- Li3SbSe3S (space group Cm): PET-MAD-S 1.6 (machine-learned potential) lowest optical-branch frequency at the BZ center (negative for an imaginary mode) 62.85 1/cm